Computed values

Formula; Case; Theory; Remark; Result
gaseous HfCp2(NH2); name: amidobis(cyclopentadienyl)hafnium; ωB97M-V without VV10//ωB97X-D3(BJ); not checked against measurements; mean static electronic polarizability 22.4 Å³
antipolar orthorhombic (Pbca) Hf0.5Zr0.5O2 with Ga on 12.5% of the cation sites and Ta on 12.5% of the cation sites; stress-free, one quasi-random Hf12Zr12Ga4Ta4O64 cell; DFT-r2SCAN; not checked against measurements; calculated band gap (counting any defect levels) 4.0 eV
amorphous In-Ga-Zn oxide (In:Ga:Zn = 2:1:1); "In atom (with a share of the trapped electrons; neighbours O at 2.18, 2.27, 2.27, 2.30 and 2.37 Å; nearest metal In at 3.07 Å; 2.76 Å from the defect) at interstitial H (charge -1; as a hydroxyl; nearest metals Ga at 2.5 Å, Ga at 2.6 Å, In at 2.8 Å, Ga at 3.1 Å and Ga at 3.1 Å)"; LAK on r²SCAN geometries; "such values missed their lab check, which had only other elements; a learned potential made the glass; it may ionize in a larger cell; metals trap two of the electrons, and in HSE06 such forms are almost never as stable as charge +1; includes a lasting rearrangement of the glass"; "quadrupole coupling C_Q of ¹¹⁵In -183 MHz; field-gradient asymmetry η 0.20"
amorphous SiO2 with 4.1 OH groups/nm²; B atom (bonded to 3 F, and to O of the surface) of intact adsorbed BF3, coverage 0.69 per nm²; r²SCAN ΔSCF on r²SCAN+rVV10 geometries; "not checked against measurements; one small patch, and a learned potential made the glass; the surface is metastable, as it has a lower form; at best metastable, as a reacted form is lower"; "core-level B 1s binding-energy shift (relative to B bonded to 3 F in gaseous BF3) -2.21 eV; initial-state part of the B 1s shift (relative to B bonded to 3 F in gaseous BF3) -0.52 eV; final-state (screening) part of the B 1s shift (relative to B bonded to 3 F in gaseous BF3) -1.69 eV"
gaseous InH3(OMe2); name: (dimethyl ether)trihydridoindium; ωB97M-V//ωB97X-D3(BJ); DFT may falsely share the charge between the ion's pieces; change in the cation's energy on relaxing from the neutral's geometry (the cation is rearranged) -1.32 eV
orthorhombic iridium hexafluoride; -; optB88-vdW//rev-vdW-DF2; "not checked against measurements; open d shells are described poorly without a U"; "harmonic free energy of formation at 200 °C (from solid Ir and F2 gas at 1 bar) -1.259 eV/atom; harmonic free energy of formation at 300 °C (from solid Ir and F2 gas at 1 bar) -1.196 eV/atom; harmonic free energy of formation at 400 °C (from solid Ir and F2 gas at 1 bar) -1.134 eV/atom"
the reaction SiOH* → OH* + Si* on Mo(321); -; rev-vdW-DF2; this method missed its lab check; activation barrier from the adsorbed reactant 0.11 eV
TiCl4 adsorbed on Al-terminated γ-TiAl(110); -; rev-vdW-DF2; -; "shortest bond from adsorbate Ti to surface Ti 2.77 Å; shortest bond from adsorbate Ti to surface Al 2.95 Å; shortest bond from adsorbate Cl to surface Al 2.34 Å; Ti-Cl bond length within the adsorbate 2.44 Å"
amorphous In-Ga-Zn oxide (In:Ga:Zn = 1:4:1); O atom (neighbours Ga at 1.95 Å (which has 5 O), Ga at 1.99 Å (5 O), Ga at 2.01 Å (5 O), Ga at 2.08 Å (6 O)), defect-free, quenched sample 2; r²SCAN ΔSCF; "not checked against measurements; a learned potential made the glass"; core-level O 1s binding-energy shift (relative to its element's mean in the defect-free film) 0.25 eV
the reaction CH3NH2* → CH2NH2* + H* on Mo/N-terminated β-Mo2N(001); -; harmonic transition-state theory on r²SCAN+rVV10//rev-vdW-DF2; the same calculation in rev-vdW-DF2 missed its lab check on barriers; "log10 of the forward rate constant in s⁻¹ (200 °C) 4.5; log10 of the forward rate constant in s⁻¹ (300 °C) 5.8; log10 of the forward rate constant in s⁻¹ (400 °C) 6.7; log10 of the reaction probability per collision from the gas (300 °C) 0.0"
indium- and gadolinium-codoped wurtzite AlN, with 4.17% and 4.17% of cation sites occupied, respectively; stress-free, one quasi-random Al44In2Gd2N48 cell; DFT-PBEsol; the same calculation in r2SCAN+rVV10 missed its lab check; "optical permittivity perpendicular to c 4.85; optical permittivity along c 5.05"
gas-phase reaction Y(tBu)3 → Y(tBu)2 + tBu; -; r²SCAN-D4//PBE0-D3(BJ); not checked against measurements; bond dissociation enthalpy at 298 K 211.5 kJ/mol